Computed values

1. gaseous Ge(SiCl3)Cl3⁻, doublet, anion of: trichloro(trichlorosilyl)germane: ωB97X-D3(BJ) largest Cl-Ge-Si angle 99 degrees